Computed values

When cubic FeNi$_2$O$_4$ (iron nickel oxide) (space group Fd-3m, No. 227) (biaxially strained by +1% in the (001) plane) is calculated with WC (remark: doubtful), the electronic DOS in a window of about ±0.4 eV centered on the Fermi energy is 0.765 states/eV per atom, the strain energy per atom is 0.552 meV atom⁻¹ and the average in-plane stress (tensile positive) is 1.086 GPa.
When In3Cu5O4 (space group Cm) (-1% biaxial strain in the (010) plane) is calculated with LDA (remark: doubtful: the average over energy may be far from the value at the Fermi level itself, and can even change the other way), the electronic DOS in a window of about ±0.4 eV centered on the Fermi energy is 0.192 states/eV per atom.
When Ru2P (space group Pnma) (+1% biaxial strain in the (001) plane, other dimensions held) is calculated with GGA-PBEsol, the electronic DOS in a window of about ±0.4 eV centered on the Fermi energy is 0.917 states/eV per atom, the strain energy per atom is 4.643 meV atom⁻¹ and the average in-plane stress (tensile positive) is 5.643 GPa.
We ran LDA on orthorhombic Co-Ni compound CoNi (space group Imma, No. 74) and found that its electronic DOS in a window of about ±0.4 eV centered on the Fermi energy is 1.142 states/eV per atom, its spin polarisation of the electronic states near the Fermi level is -72.79 % and its maximum local spin moment is 1.700 μ_B. Experiment gives CoNi (Fm-3m) an ordered moment of 1.8 μB (for Co, neutron diffraction).
When hexagonal HfZr$_2$N$_3$ (hafnium zirconium nitride) (space group P-6m2, No. 187) (biaxially strained by +1% in the (0001) plane) is calculated with SCAN, the electronic DOS in a window of about ±0.4 eV centered on the Fermi energy is 0.227 states/eV per atom.
We ran GGA-PBEsol on monoclinic ordered PdGe$_{0.125}$Si$_{0.875}$ (space group Cm, No. 8) and found that its electronic DOS in a window of about ±0.4 eV centered on the Fermi energy is 0.272 states/eV per atom.
When orthorhombic PtSi (space group Pnma) is calculated with LDA, the electronic DOS in a window of about ±0.4 eV centered on the Fermi energy is 0.244 states/eV per atom.
When monoclinic TiNbAs$_2$Cl$_2$ (space group P2/m, No. 10) is calculated with r²SCAN, the electronic DOS in a window of about ±0.4 eV centered on the Fermi energy is 0.475 states/eV per atom.
When cubic Ba (barium) (space group Im-3m, No. 229) is calculated with GGA-PBEsol, the electronic DOS in a window of about ±0.4 eV centered on the Fermi energy is 1.393 states/eV per atom, the free-carrier plasma energy averaged over all directions is 3.027 eV and the product of resistivity and electron mean free path, averaged over directions is 22.87 10⁻¹⁶ Ω m².
When orthorhombic Cr$_2$MoO$_9$ (chromium molybdenum oxide) (space group Cmmm, No. 65) is calculated with PW91, the electronic DOS in a window of about ±0.4 eV centered on the Fermi energy is 0.331 states/eV per atom.
When monoclinic ordered Sn$_{0.5}$Ge$_{0.5}$Se$_2$ (space group P2$_1$/c, No. 14) is calculated with LDA (remark: doubtful), the electronic DOS in a window of about ±0.4 eV centered on the Fermi energy is 0.265 states/eV per atom.
When orthorhombic Ca-In compound Ca$_2$In (space group Pnma, No. 62) (+2% (001) biaxial strain, out-of-plane dimension fixed) is calculated with GGA-PBEsol, the electronic DOS in a window of about ±0.4 eV centered on the Fermi energy is 0.789 states/eV per atom, the strain energy per atom is 4.812 meV atom⁻¹ and the average in-plane stress (tensile positive) is 1.315 GPa.
We ran GGA-PBEsol on SrLiSn (space group P63/mmc) (+1.5% biaxial strain in the (0001) plane, other dimensions held) (remark: doubtful) and found that its electronic DOS in a window of about ±0.4 eV centered on the Fermi energy is 0.218 states/eV per atom.
When monoclinic Hf$_6$TaNbC$_8$ (hafnium tantalum niobium carbide) (space group C2/m, No. 12) (biaxially strained by -3% in the (001) plane) is calculated with GGA-PBEsol, the electronic DOS in a window of about ±0.4 eV centered on the Fermi energy is 0.225 states/eV per atom, the strain energy per atom is 43.41 meV atom⁻¹ and the average in-plane stress (tensile positive) is -19.71 GPa.
We ran GGA-PBEsol on tetragonal Hf$_3$Zr$_4$C$_2$N$_5$ (space group I4mm, No. 107) (biaxially strained by -0.8% in the (001) plane) and found that its electronic DOS in a window of about ±0.4 eV centered on the Fermi energy is 0.262 states/eV per atom, its strain energy per atom is 3.194 meV atom⁻¹ and its average in-plane stress (tensile positive) is -5.353 GPa.
We ran GGA-PBEsol on orthorhombic CdCoO$_2$ (cadmium cobalt oxide) (space group Pmc2$_1$, No. 26) (collinear AFM, moments changing sign from one (001) plane to the next) (remark: doubtful) and found that its electronic DOS in a window of about ±0.4 eV centered on the Fermi energy is 0.627 states/eV per atom and its ΔE vs. the FM-initialized calculation is 9.30 meV per Co atom.